Computed values

DFT (r2SCAN) predicts that a complex of antisite gallium on the antimony sublattice and a tellurium substitutional on antimony in zincblende GaSb (F-43m, cubic) (in the q = -1 charge state) (remark: such values missed their lab check, which had only other elements; one k-point can split like atoms by about 0.3 eV) has a Ga 2p XPS binding energy shift from the pristine host (initial-state approximation, one atom 4.7 Å away from the defect center) of 0.21 eV, an initial-state Sb 3d core-level binding-energy shift relative to the perfect crystal, averaged over 4 atoms 5.7 Å from the defect center of -0.30 eV and a Sb 3d XPS binding energy shift from the pristine host (initial-state approximation, one atom 6.4 Å away from the defect center) of -0.30 eV.